Calculations on CaLa₂ZrO₆ (space group R3, no. 146) (in the CaY₂ZrO₆ lattice) with B1WC yield a theoretical smallest direct gap of 6.107 eV.
Calculations on rhombohedral KNbO3 (space group R3m) (+2% biaxial strain in the (10-10) plane, other dimensions held) with B3PW91 yield a theoretical smallest direct gap of 4.924 eV.